Task: estimate the r²SCAN result for K2N2O5 in P1.
Answer: stabilisation energy of the self-trapped hole relative to the delocalised hole 1.48 eV and self-trapped hole level depth 2.99 eV

Q: What does r2SCAN+rVV10 give for Al2YbSe4 in Cccm (remark: no self-trapped carrier was found)?
A: The stabilisation energy of the self-trapped hole relative to the delocalised hole is 0.00 eV.

Task: estimate the r²SCAN result for TmHO in Pnma.
Answer: stabilisation energy of the self-trapped hole relative to the delocalised hole 0.27 eV and self-trapped hole level depth 2.21 eV

Q: What does r²SCAN give for trirutile Ta2ZnO6?
A: The stabilisation energy of the self-trapped hole relative to the delocalised hole is 0.40 eV and the self-trapped hole level depth is 1.66 eV.

Q: What does r²SCAN give for AlGeSbO6 in P42nm?
A: The stabilisation energy of the self-trapped hole relative to the delocalised hole is 0.13 eV and the self-trapped hole level depth is 1.10 eV.

Q: What does r²SCAN give for Li2CuPO4 in Pmn21?
A: The stabilisation energy of the self-trapped hole relative to the delocalised hole is 0.77 eV and the self-trapped hole level depth is 1.61 eV.

Task: estimate the r²SCAN result for orthorhombic BaF2 in Pnma.
Answer: stabilisation energy of the self-trapped hole relative to the delocalised hole 1.56 eV and self-trapped hole level depth 4.35 eV

Task: estimate the r²SCAN result for K4CuCl5 in C2/m.
Answer: stabilisation energy of the self-trapped hole relative to the delocalised hole 1.39 eV and self-trapped hole level depth 2.24 eV

Q: What does r²SCAN give for WVKCs4O4F8 in Pmm2?
A: The stabilisation energy of the self-trapped hole relative to the delocalised hole is 1.31 eV and the self-trapped hole level depth is 3.05 eV.

Task: estimate the r2SCAN+rVV10 result for AlMg11K12Te12SCl11 in P1.
Answer: stabilisation energy of the self-trapped hole relative to the delocalised hole 0.43 eV and self-trapped hole level depth 1.02 eV

Q: What does r2SCAN+rVV10 give for Cs2SH2Se in P42/m?
A: The stabilisation energy of the self-trapped hole relative to the delocalised hole is 0.51 eV and the self-trapped hole level depth is 1.70 eV.

Task: estimate the r²SCAN result for Zn7GeS16H16 in C2.
Answer: stabilisation energy of the self-trapped hole relative to the delocalised hole 0.81 eV and self-trapped hole level depth 1.81 eV

Q: What does r2SCAN+rVV10 give for K12(AsO5)(AsO4)3 in P1?
A: The stabilisation energy of the self-trapped hole relative to the delocalised hole is 1.43 eV and the self-trapped hole level depth is 2.86 eV.

Task: estimate the r²SCAN result for LuAP (AlLuO3).
Answer: stabilisation energy of the self-trapped hole relative to the delocalised hole 0.47 eV and self-trapped hole level depth 1.45 eV

Task: estimate the r2SCAN+rVV10 result for C3O6BCl3 in R3.
Answer: stabilisation energy of the self-trapped hole relative to the delocalised hole 0.37 eV and self-trapped hole level depth 1.23 eV

Q: What does r2SCAN+rVV10 give for S4O11 in P1?
A: The stabilisation energy of the self-trapped hole relative to the delocalised hole is 1.32 eV and the self-trapped hole level depth is 2.89 eV.